Computed values

When P21/c ZrO2 co-doped with 3.12% La and 3.12% Y on the cation sublattice, charge-compensated by vacancies on 1.56% of O sites (relaxed lattice parameters and positions (zero stress), one Zr30LaYO63 SQS, no configurational averaging) is calculated with DFT-HSE06 (remark: not checked against measurements), the shortest lattice parameter of the pseudocubic cell is 5.172 Å, the intermediate axis length of the pseudocubic unit cell is 5.222 Å and the longest pseudocubic lattice constant is 5.343 Å.
We ran DFT-PBEsol on charge-compensated Sc-doped tetragonal HfO2 (P42/nmc) with Sc on 12.5% of cation sites and vacancies on 3.12% of O sites (epitaxially strained to the (001) plane of the polar phase at -2% biaxial strain, in its own lowest-energy orientation, single Hf28Sc4O62 SQS) (remark: not checked against measurements; the tetragonal cell is distorted, and is tetragonal only on average) and found that its shortest lattice parameter of the pseudocubic cell is 4.927 Å, its intermediate axis length of the pseudocubic unit cell is 5.098 Å and its longest pseudocubic lattice constant is 5.150 Å.
When m-phase (P21/c) HfO2 containing 12.5 at.% Al on a cation basis and compensating V_O on 3.12% of the O sites, with Al successively filling adjacent cation planes parallel to (001) of the polar phase (supercell of Hf28Al4O62, σij = 0 for all components) is calculated with DFT-HSE06 (remark: not checked against measurements), the shortest lattice parameter of the pseudocubic cell is 5.080 Å, the intermediate axis length of the pseudocubic unit cell is 5.125 Å and the longest pseudocubic lattice constant is 5.311 Å.
When Si:Hf0.5Zr0.5O2 in the antipolar Pbca phase, 6.25 cation% Si (epitaxially strained to the (001) plane of the polar phase at -3% biaxial strain, in its own lowest-energy orientation, single Hf15Zr15Si2O64 SQS) is calculated with DFT (LDA) (remark: not checked against measurements), the shortest lattice parameter of the pseudocubic cell is 4.830 Å, the intermediate axis length of the pseudocubic unit cell is 5.070 Å and the longest pseudocubic lattice constant is 5.185 Å.